tetragonal Co$_5$Pd$_3$ [I4/mmm, tetragonal], neutral Co vacancy (VCo) (next to 8 Co and 4 Pd), cell size N$_{atoms}$ = 32
functional: DFT-PBEsol
average outward movement of the atoms coordinating the defect site: 0.023 Å
maximum change in position of a host atom: 0.072 Å

Mg2Pd3Sn3 [P63/mcm]
functional: rMS-RPBEl
electronic density of states near the Fermi level (within about 0.4 eV): 0.332 states/eV per atom

RhAs, (100) surface slab, approximately 11 Å thick, with Zr on the outermost As sites
functional: DFT-PBEsol
electronic density of states near the Fermi level (within about 0.2 eV): 0.396 states/eV per atom

tetragonal Ru$_2$Al$_3$ [I4/mmm, tetragonal], Bi at the Ru position (BiRu), 1 in every 10 substituted
functional: SCAN
remark: doubtful: it includes the strain energy of another functional's geometry
energy of substitution: 5.08 eV

tetragonal HfNi$_2$B$_2$ [I4/mmm, tetragonal]
functional: HSEsol
calculated bandgap energy: 0.00 eV

tetragonal MgLa$_2$Cu$_4$Si$_3$ [P$\bar{4}$m2, tetragonal], Hg at the Mg position (HgMg), 1 in every 4 substituted
functional: DFT (r2SCAN)
a-axis length: 4.200 Å
c-axis length: 10.12 Å
⟨d$_{NN}$⟩ (dopant site, 4-fold coordination): 2.551 Å
relative change in volume per atom: 0.369 %

tetragonal Ba$_2$IrO$_4$ [I4/mmm, tetragonal], Ca at the Ba position (CaBa), 1 in every 10 substituted
functional: DFT (r2SCAN)
electronic density of states near the Fermi level (within about 0.4 eV): 0.456 states/eV per atom

monoclinic In$_2$Si$_2$O$_7$ [C2/m, monoclinic], Mo at the In position (MoIn), 1 in every 6 substituted
functional: r²SCAN+rVV10
energy of substitution: 0.95 eV